DFT results

Compound  Space group  Method  Result
Ti6Ge5  Ibam  DFT-r2SCAN  elastic constant (C11) 273 GPa; elastic constant (C12) 90.7 GPa; elastic constant (C13) 69.2 GPa; elastic constant (C22) 292 GPa; elastic constant (C23) 61.7 GPa; elastic constant (C33) 247 GPa
CuNi9Si2  P4/mmm  DFT-r2SCAN  elastic constant (C11) 306 GPa; elastic constant (C12) 185 GPa; elastic constant (C13) 186 GPa; elastic constant (C33) 306 GPa; elastic constant (C44) 142 GPa; elastic constant (C66) 138 GPa
Pd5Sr6O15  C2  DFT-r2SCAN  elastic constant (C44) 47.1 GPa; elastic constant (C55) 58.3 GPa; elastic constant (C66) 20.2 GPa; elastic constant (C15) -25.6 GPa; elastic constant (C25) -7.7 GPa; elastic constant (C35) -1.3 GPa
TiRbI3  P1  r2SCAN+U+rVV10  elastic constant (C24) 0.1 GPa; elastic constant (C25) 0.1 GPa; elastic constant (C26) 0.0 GPa; elastic constant (C34) -0.2 GPa; elastic constant (C35) 0.0 GPa; elastic constant (C36) -0.1 GPa